zinc-blende AlP (F-43m), neutral P vacancy, 54-atom cell | DFT (PBE) | mean radial displacement of the defect's first coordination shell (positive outward) -0.144 Å | max. displacement of host atoms 0.144 Å